At the HSE06 ΔSCF level, a Si atom (bonded to 1 F at 1.58 Å and 3 O at 1.60 to 1.62 Å; bonded to the added F; 3.2 Å into the amorphous SiO2 from the interface) at a Si dangling bond (backed by three O) with added F (charge 0; 2.9 Å into the amorphous SiO2 from the interface) in a stack of Si(001) with an overlayer of SiO2 (remark: atoms' shifts narrowly missed their lab check; one small model of the interface; the frozen core made Si's shifts 12% too large in test molecules) shows a XPS binding-energy shift of Si 2p from the same atom's defect-free value of 1.06 eV.

At the HSE06 ΔSCF on r²SCAN geometries level, Zn_Si-Bi_Si in Si-I (charge -1, atom: Si with 1 Zn at 2.32 Å and 3 Si at 2.33 to 2.34 Å, 2.3 Å from the defect) (remark: such values missed their lab check; one k-point can split like atoms by about 0.3 eV; the frozen core may make Si's shifts 10 to 20% too large) shows a Si 2p core-level shift relative to the perfect crystal of -1.00 eV.

At the r²SCAN ΔSCF on HSE06 geometries level, a Si atom (bonded to 4 C at 1.80 to 1.87 Å; bonded to the added C; 3.5 Å into the 4H-SiC from the interface at the C face (000-1) of 4H-SiC) at interstitial C (charge +1; spin moment 1 μB; 5.3 Å into the 4H-SiC from the interface at the C face (000-1) of 4H-SiC) in a stack of SiO2 on the polar faces of 4H-SiC (remark: atoms' shifts narrowly missed their lab check; one small model of the interface; the mean of any spin-split line; the frozen core made Si's shifts 12% too large in test molecules) shows a Si 2p core-level shift relative to the mean binding energy inside defect-free 4H-SiC of 0.45 eV.